{"formula": "PaSr2Cs3O6", "sg": "C2/m, monoclinic", "xc": "DFT (r2SCAN)", "splitting of the top two valence bands [eV]": 0.00}
{"formula": "ZnTl2K2F6", "sg": "C2/m, monoclinic", "xc": "DFT (r2SCAN)", "splitting of the top two valence bands [eV]": 0.22}
{"formula": "AgAsO3", "sg": "C2/m, monoclinic", "xc": "DFT (r2SCAN)", "splitting of the top two valence bands [eV]": 0.21}
{"formula": "C12H8Cl6O2", "sg": "P-1, triclinic", "xc": "r2SCAN+rVV10", "splitting of the top two valence bands [eV]": 0.14}
{"formula": "ZrTi2Pt4Sb4", "sg": "I-42m", "xc": "DFT (r2SCAN)", "splitting of the top two valence bands [eV]": 0.00}
{"formula": "KPrTe4", "sg": "P4/nbm", "xc": "r2SCAN+rVV10", "splitting of the top two valence bands [eV]": 0.68}
{"formula": "NaTlGa2Cl8", "sg": "R-3", "xc": "r2SCAN+rVV10", "splitting of the top two valence bands [eV]": 0.00}
{"formula": "Ni4TiZr2Sb4", "sg": "I-42m, tetragonal", "xc": "DFT (r2SCAN)", "splitting of the top two valence bands [eV]": 0.20}
{"formula": "ScSr2TlO5", "sg": "Ima2, orthorhombic", "xc": "DFT (r2SCAN)", "splitting of the top two valence bands [eV]": 0.00}
{"formula": "TaNa2RbO4", "sg": "I-42m, tetragonal", "xc": "DFT (r2SCAN)", "splitting of the top two valence bands [eV]": 0.00}
{"formula": "Li4K2AsP", "sg": "Pmm2, orthorhombic", "xc": "DFT (r2SCAN)", "splitting of the top two valence bands [eV]": 0.44}
{"formula": "YSr2TlBr8", "sg": "P2/m, monoclinic", "xc": "r2SCAN+rVV10", "splitting of the top two valence bands [eV]": 0.80}
{"formula": "HgKCl3", "sg": "C2/m, monoclinic", "xc": "r2SCAN+rVV10", "splitting of the top two valence bands [eV]": 0.10}
{"formula": "NaZn3F7", "sg": "C2/c", "xc": "DFT (r2SCAN)", "splitting of the top two valence bands [eV]": 0.32}
{"formula": "AlN", "sg": "R3m, rhombohedral", "xc": "DFT (r2SCAN)", "splitting of the top two valence bands [eV]": 0.00}
{"formula": "C9H13Cl2N3O4PtS", "sg": "P-1, triclinic", "xc": "r2SCAN+rVV10", "splitting of the top two valence bands [eV]": 0.04}